Calculated properties

1. cobalt chromium germanide (Co2CrGe) in Fm-3m, No. 225, (110) slab: r²SCAN (remark: on (110), N next to Co and Cr, H to Co) dissociation barrier of adsorbed NH3 (r2SCAN) 0.84 eV, transition-state energy E_TS for dissociative adsorption of NH3 (r²SCAN) -0.25 eV
2. Ga4Al12GeAs15(10-11) slab in R3m, No. 160: r²SCAN (remark: on the Al4GeAs3 side of (10−11), N next to Al, H to Ge) dissociation barrier of adsorbed NH3 (r2SCAN) 1.16 eV, transition-state energy E_TS for dissociative adsorption of NH3 (r²SCAN) -0.47 eV, E_FS(NH3 dissociation, adjacent fragments, r²SCAN) -0.91 eV
3. TiMnNi4Cu3Al5(11-20) slab in R3m, No. 160: r²SCAN (remark: on (11−20), N next to Ti, H to Ni and Ti) dissociation barrier of adsorbed NH3 (r2SCAN) 0.90 eV, transition-state energy E_TS for dissociative adsorption of NH3 (r²SCAN) -0.51 eV
4. strontium yttrium gallium arsenide (SrYGa2As3) in P3m1, No. 156, (11-20) slab: r²SCAN (remark: on (11−20), N next to Ga and Y, H to As and Y) dissociation barrier of adsorbed NH3 (r2SCAN) 0.66 eV, transition-state energy E_TS for dissociative adsorption of NH3 (r²SCAN) -0.45 eV
5. lanthanum tin oxide (La2SnO) in Pnma, No. 62, (210) slab: r²SCAN (remark: on (210), N next to La, H to La and Sn) dissociation barrier of adsorbed NH3 (r2SCAN) 0.78 eV, transition-state energy E_TS for dissociative adsorption of NH3 (r²SCAN) -0.15 eV, E_FS(NH3 dissociation, adjacent fragments, r²SCAN) -1.29 eV
6. samarium hafnium nitride (Sm2HfN3) in P21/m, No. 11, (101) slab: r²SCAN (remark: on (101), N next to Sm, H to N and Sm) dissociation barrier of adsorbed NH3 (r2SCAN) 0.34 eV
7. calcium tin germanide (Ca4SnGe) in P21/m, No. 11, (100) slab: r²SCAN (remark: on (100), N next to Ca, H to Ca and Ge) dissociation barrier of adsorbed NH3 (r2SCAN) 0.76 eV, transition-state energy E_TS for dissociative adsorption of NH3 (r²SCAN) -0.05 eV
8. tantalum tungsten boride (TaW3B4) in Cm, No. 8, (112) slab: r²SCAN (remark: on the TaWB2 side of (112), N next to Ta, H to B and Ta) dissociation barrier of adsorbed NH3 (r2SCAN) 1.32 eV, transition-state energy E_TS for dissociative adsorption of NH3 (r²SCAN) -0.12 eV, E_FS(NH3 dissociation, adjacent fragments, r²SCAN) -0.98 eV
9. uranium hafnium carbide (UHf3C4) in Pmmm, No. 47, (201) slab: r²SCAN (remark: on (201), N next to U, H to C and U) dissociation barrier of adsorbed NH3 (r2SCAN) 0.80 eV, transition-state energy E_TS for dissociative adsorption of NH3 (r²SCAN) -0.06 eV
10. neodymium yttrium tantalum nitride (Nd2YTaN4) in C2/c, No. 15, (20-1) slab: r²SCAN (remark: on (20−1), N next to Nd, H to N and Nd) dissociation barrier of adsorbed NH3 (r2SCAN) 0.43 eV, transition-state energy E_TS for dissociative adsorption of NH3 (r²SCAN) -0.28 eV